| formula | space group | case | functional | remark | result |
|---|---|---|---|---|---|
| Sn on In's site beside a vacancy of Se in free-standing monolayer InSe | - | - | hybrid DFT (HSE06) | - | highest stable charge 1 e; lowest stable charge -1 e |
| tantalum nitride (Ta₃N₅) | Cmcm | Ru at an interstitial site (Ruᵢ) | hybrid DFT (HSE06) | a lower state may be missing; a charge may not be stable; a further charge may be stable; this method missed its lab check | highest stable charge 5 e |
| In-doped puckered GeS monolayer, In on the Ge sublattice, free-standing | - | - | dielectric-dependent range-separated hybrid r²SCAN | - | highest stable charge 1 e; lowest stable charge -1 e |
| zinc-blende AlAs | F4̄3m | Li at an interstitial site (Liᵢ) | DD-RSH-CAM | a lower state may be missing; this method missed its lab check | highest stable charge 1 e; lowest stable charge 0.00 e |
| alpha-Ga2O3 | R-3c | Cu on Ga's site | DD-RSH-CAM | the carriers may be the host's own; a charge may not be stable; this method missed its lab check | highest stable charge 2 e |
| tetragonal BaTiO3 | P4mm | Ta on Ti's site | hybrid DFT (HSE06) | the perfect host is probably unstable at 0 K; a further charge may be stable; this method missed its lab check | highest stable charge 1 e; lowest stable charge 0.00 e |
| tetragonal PbTiO3 | P4mm | Ru on Pb's site | r²SCAN with HSE06 band edges | a further charge may be stable | highest stable charge 4 e; lowest stable charge -2 e |
| diamond cubic Si | Fd-3m | interstitial Ta | r²SCAN with HSE06 band edges | a lower state may be missing | highest stable charge 2 e; lowest stable charge -1 e |